Computed values

formula & symmetry & case & method & remark & result \\
\hline
rhombohedral LaAlO3 & R-3c & Ti on Al's site, in its lowest form at each charge & HSE & rough, as the host's stress is far from linear; not checked against measurements & relaxation volume in charge state 0 8.8 Å^3 \\
CoAl & Pm3̄m, #221 & diffusion of interstitial Ar, at the highest saddle for diffusion in three dimensions, Ar next to 3 Co and 2 Al & r²SCAN & run without spin, though r2SCAN would give the crystal moments; rough, from a coarse k-mesh & defect relaxation volume 27.4 Å^3 \\
Ni2Si & Pnma & Cl trapped at a vacancy of Ni, the lowest of the inequivalent Ni sites, Cl next to 8 Ni, one Si atom moved from its own site to a site of Ni & r²SCAN & rough, from a coarse k-mesh & defect relaxation volume 8.7 Å^3 \\
alpha-quartz SiO₂ & P3₂21, #154 & Ge–F defect pair (Ge(Si)–Fᵢ), in its lowest form at each charge & HSE & not checked against measurements & relaxation volume in charge state 0 15.3 Å^3 \\